Computed values

| Crystal | System | Theory | Result |
|---|---|---|---|
| gallium(III) arsenide | Ruᵢ | DD-RSH-CAM | closest ruthenium–gallium distance, charge state +2 2.57 angstrom; closest ruthenium–gallium distance, charge state +1 2.54 angstrom; closest ruthenium–gallium distance, charge state 0 2.53 angstrom |
| gallium(III) antimonide | Ruᵢ | DFT-HSE06 | closest ruthenium–gallium distance, charge state 0 2.60 angstrom |